First-principles data

r2SCAN on HSE06 geometries run on baddeleyite (ZrO2), Cl_{O}-F_{i} associate, charge +1, spin 1/2, on the O site with 3 Zr at a mean 2.09 Å, about C1 symmetry, nucleus: O with 3 Zr at 2.04 to 2.14 Å, 2.57 Å from the atom with the most spin (remark: this charge is never the stable one; in a test radical the isotropic part was over 25% off the all-electron value) finished: isotropic ¹⁷O hyperfine coupling a = -6.80 MHz, axial ¹⁷O hyperfine coupling b (A∥ = a + 2b) = -4.66 MHz
r2SCAN+rVV10 run on a bilayer of WSSe (Se-W-S from the bottom) on WSSe (S-W-Se from the bottom) in AbA BcB stacking, under a vertical pressure of 8 GPa, sites lettered from the bottom, anions in capitals (remark: not checked against measurements) finished: electron transfer from the lower layer to the upper = 3.88 ×10¹² cm⁻²
r2SCAN on HSE06 geometries run on HfSiO4 (I41/amd), N on O's site next to P on Si's site, charge +1, spin 1/2, about Cs symmetry, nucleus: N with 1 P at 1.63 Å and 2 Hf at 2.24 to 2.32 Å, part of the defect and with the most spin (remark: in a test radical the isotropic part was over 25% off the all-electron value) finished: isotropic ¹⁴N hyperfine coupling a = 49.0 MHz, axial ¹⁴N hyperfine coupling b (A∥ = a + 2b) = 38.2 MHz
HSE06 run on GaN, Cd_{Ga}-Ge_{Ga} associate, most stable geometry for each charge state (remark: not checked against measurements) finished: change in formation energy at a hydrostatic volume change of -1.5% (charge +1, Fermi level at the valence band top) = 141 meV, change in formation energy at a hydrostatic volume change of +1.5% (charge +1, Fermi level at the valence band top) = -138 meV, change in formation energy at -2% biaxial strain in the (001) plane (charge +1, Fermi level at the valence band top) = 293 meV, change in formation energy at +2% biaxial strain in the (001) plane (charge +1, Fermi level at the valence band top) = -194 meV, change in formation energy at -1% strain under uniaxial stress along [100] in the most favourable orientation (charge +1, Fermi level at the valence band top) = 56 meV, change in formation energy at +1% strain under uniaxial stress along [100] in the most favourable orientation (charge +1, Fermi level at the valence band top) = -52 meV
r2SCAN-D4//rev-vdW-DF2 run on sublimation Zr2(hmds)2(NMe2)4Cl2(s) → Zr2(hmds)2(NMe2)4Cl2(g), 2 formula units per primitive cell of the C2/c molecular crystal (remark: the same calculation in rev-vdW-DF2 missed its lab check on differences between like compounds) finished: static sublimation energy (no vibrations) = 146.7 kJ/mol, sublimation enthalpy at 298 K (estimated as the static energy minus 2RT) = 141.8 kJ/mol, D4 dispersion part of the static sublimation energy = 111.3 kJ/mol
transition-state theory on RPBE//r2SCAN+rVV10 run on Ni(111) with a terrace I density of 1.2 per nm², etch step *NiI + *I → NiI2(g) (the Ni is an adatom, and takes I from the terrace), surface unit cell of 0.83 nm² (remark: not checked against measurements; the products lie above the transition state) finished: log10 of the rate constant of crossing the barrier in s⁻¹ (25 °C) = 10.5, log10 of the rate constant of crossing the barrier in s⁻¹ (250 °C) = 11.3, log10 of the rate constant of crossing the barrier in s⁻¹ (600 °C) = 11.8
r2SCAN molecular dynamics run on rearranged form of amorphous Si3N4 with NH2 and NH, one impact of a neutral 25 eV Ne atom, incident along the normal, on a line that passes 1.12 Å from N 4.2 Å below the top and 0.41 Å from Si 5.2 Å below the top, slab at 0 K, depths below the host's highest atom, negative above it (remark: one trajectory, not a mean; a learned potential made the glass) finished: gain in potential energy (at 0.8 fs) = 0.00 eV, gain in potential energy (at 5 fs) = 0.02 eV, gain in potential energy (at 9.3 fs) = 0.08 eV, gain in potential energy (at 13.5 fs) = 0.17 eV, gain in potential energy (at 17.7 fs) = 0.29 eV, gain in potential energy (at 21.9 fs) = 1.03 eV
r2SCAN+rVV10 run on pristine W(110) slab, band of the bend of CH bonded to two C and W (mixed with the C-C stretch of CH bonded to two C and W; the 4th highest in wavenumber of 7 such; 2 modes per cell) at the reacting site after the step aniline → NHPh* + H* (aniline dissociates at a bond to H), 1.1 nm² supercell (remark: such values missed their lab check in r2SCAN+rVV10; the product may have lower forms) finished: harmonic wavenumber (intensity-weighted mean) = 962 cm-1, harmonic wavenumber with D in place of H = 794 cm-1
r2SCAN run on AlSb(100) surface (No. 216), Al atom 1.64 Å beneath the outermost atom of a slab with a stepped cut, thickness 18.5 Å, in-plane cell 6.18 Å × 6.18 Å (remark: the clean faces are a reconstruction, which may need heat to form; may depend on the slab's thickness) finished: Bader charge = 1.62 e, shortest Al-Sb distance = 2.695 Å
HSE06 on r2SCAN geometries run on glassy In2O3, O atom (bonded to 3 In; 3.25 Å from the defect) at an O vacancy holding two H (charge 0; as two H on metals; the missing O was bonded to 3 In; nearest metals In at 2.2 Å, In at 2.3 Å, In at 2.4 Å, In at 3.2 Å and In at 3.2 Å) (remark: such values missed their lab check; a learned potential made the glass) finished: quadrupole coupling C_Q of ¹⁷O = 6.47 MHz
ωB97M-V/SMD//B3LYP-D4 run on aqueous cleavage of the Ti-N bond of Ti(OOH)(OH)2-NHTi(OH)3 (a cluster model of titanium nitride in peroxide) by HCl, etchant conc. 1 M, its parts pre-associated, 3 added explicit waters, alternate to the lowest path located, metal takes up the entering group first (remark: this method missed its lab check; rough, as a constrained structure stands in for a saddle; the metal has fewer neighbors than in many solids, so may react far more easily than its film; the metal may hold too few waters; ωB97M-V's barriers on metals are below measured ones; forms with a further bridge, which can be much lower, were left out) finished: Gibbs energy barrier at 25 °C (largest rise from the reactants or any minimum reached first) = 71.2 kJ/mol
TASK run on Mg_In point defect close to the interface of amorphous HfO2 on amorphous In3GaZn2O8, 1.1 Å deep in the a-In3GaZn2O8 layer measured from interface 2, bonded to 6 O (remark: one site in one model; shallow levels aren't counted) finished: stable charge with the Fermi level at the VBM of amorphous In3GaZn2O8 = 1 e, stable charge with the Fermi level at the CBM of amorphous In3GaZn2O8 = -1 e
LAK on r2SCAN geometries run on amorphous Ga-Zn mixed oxide with a molar Ga-to-Zn ratio of 1:1, O atom (bonded to 1 Ga and 2 Zn; 2.68 Å from the defect) at interstitial H (charge -1; as H on metal; nearest metals Zn at 1.7 Å, Ga at 1.8 Å, Zn at 3.1 Å, Zn at 3.2 Å and Ga at 3.2 Å) (remark: such values missed their lab check; a learned potential made the glass; usually not the lowest form at this charge) finished: quadrupole coupling C_Q of ¹⁷O = 4.17 MHz
TASK on r2SCAN geometries run on MgZnO2 (Pmc2₁) with 3.12% H substitution for O (1.3×10²¹ cm⁻³), ordered alloy, periodic array of neutral dopants, site beside 2 Mg and 2 Zn, at the undoped r2SCAN lattice, site symmetry m, no spin-orbit coupling (remark: not checked against measurements; another form is close in energy, and other methods may prefer it) finished: number of free electrons per dopant = 1
r2SCAN run on V_O–NH complex near the a-Al2O3/β-Ga2O3(-201) interface, 1.1 Å inside β-phase Ga2O3 from interface #1 (remark: one site in one model; this method missed its lab check) finished: N-H bond length (charge state 0) = 1.022 Å, harmonic N-H stretch wavenumber (charge state 0) = 3305 cm-1, anharmonic N-H stretch wavenumber (charge state 0) = 3089 cm-1, harmonic N-D stretch wavenumber (charge state 0) = 2415 cm-1, anharmonic N-D stretch wavenumber (charge state 0) = 2300 cm-1
DLPNO-CCSD(T)/CBS//B3LYP-D4 plus ωB97M-V/SMD solvation run on formation of NH3 and Hf(OH)3(OOH) from H2O2 and Hf(OH)3(NH2) in aqueous solution, solutes in molecular (undissociated) form, 1 M in pure water, implicit solvation only (remark: checked against only a few measurements) finished: Gibbs energy of reaction at 25 °C = -78.5 kJ/mol
HSE06//r2SCAN+rVV10 run on diamond(111), with one H on each top C atom, after replacing 18.3 H per nm² by F, removal of one surface atom as CF(g), surface unit cell of 0.88 nm² (remark: not checked against measurements; an upper bound) finished: removal energy (at the easiest site found, with any ligands taken from the surface) = 9.30 eV
r2SCAN run on amorphous Ga-Zn mixed oxide with a molar Ga-to-Zn ratio of 1:2, Zn atom (bonded to 4 O at 1.88 to 2.10 Å) (the higher in coupling of 2 such), undefected host, quenched structure no. 7 (remark: such values missed their lab check; a learned potential made the glass) finished: quadrupole coupling C_Q of ⁶⁷Zn = 31.6 MHz, field-gradient asymmetry η = 0.82
HSE06 run on HfZrO4 (No. 7), N_{O}-W_{Hf} associate, polar orthorhombic phase, Hf and Zr in alternate (001) planes, charge -1, spin 1, on the O site with 2 Hf and 2 Zr at a mean 2.19 Å, about C1 symmetry, nucleus: O with 1 W at 2.06 Å, 1 Hf at 2.13 Å and 1 Zr at 2.14 Å, 2.06 Å from the atom with the most spin finished: isotropic ¹⁷O hyperfine coupling a = 2.65 MHz, axial ¹⁷O hyperfine coupling b (A∥ = a + 2b) = 2.04 MHz, quadrupole coupling eQVzz/h of ¹⁷O = 2.80 MHz, field-gradient asymmetry η = 0.81, net spin on the atom (in its Voronoi cell) = 0.068 electrons, net s spin on the atom (in its PAW sphere) = -0.001 electrons
r2SCAN run on cubic Sc2O3 (Ia-3), interstitial H, net spin 1 μB at charge 0 and 0 μB at charge -1 (remark: one charge is never the lowest (negative U); such barriers missed their lab check, and real ones can be far lower) finished: classical capture barrier from the configuration-coordinate curves (electron capture at charge 0) = 0.36 eV, Marcus capture barrier (electron capture at charge 0) = 0.45 eV, Marcus capture barrier (hole capture at charge -1) = 0.00 eV
r2SCAN run on amorphous In-Zn oxide (In:Zn = 5:1), In atom (bonded to 5 O at 2.04 to 2.24 Å), defect-free, quenched sample 4 (remark: such values missed their lab check, which had only other elements; a learned potential made the glass) finished: quadrupole coupling C_Q of ¹¹⁵In = 94 MHz, field-gradient asymmetry η = 0.28
DD-PBE0 on HSE06 geometries run on beta-Ga2O3, Li_{Ga}-V_{O} associate, charge +2, spin 1, on the Ga site with 4 O at a mean 1.84 Å and the O site with 3 Ga at a mean 1.91 Å, about Cs symmetry, nucleus: Ga with 6 O at 1.94 to 2.12 Å, 3.45 Å from the atom with the most spin, mean of 2 alike finished: quadrupole coupling eQVzz/h of ⁶⁹Ga = -20.2 MHz, net spin on the atom (in its Voronoi cell) = -0.001 electrons
HSE06 run on corundum (Al2O3), C_{O}-Si_{Al} associate, charge +1, spin 1, about C1 symmetry, nucleus: Al with 5 O at 1.83 to 2.03 Å and 1 C at 2.14 Å, 2.14 Å from the atom with the most spin (remark: the isotropic part lacks core polarization) finished: isotropic ²⁷Al hyperfine coupling a = 16.5 MHz, axial ²⁷Al hyperfine coupling b (A∥ = a + 2b) = 4.07 MHz
r2SCAN run on WC (No. 187), vacancy-assisted Rh migration, substitutional on the W site, paired with a W vacancy, chemical potentials limited by the elemental phases or spontaneous vacancy formation, competing compounds neglected (remark: this method missed its lab check; diffusion in real samples may be far faster) finished: activation energy of diffusion with equilibrium vacancies (W-rich) = 9.82 eV, activation energy of diffusion with equilibrium vacancies (C-rich) = 9.36 eV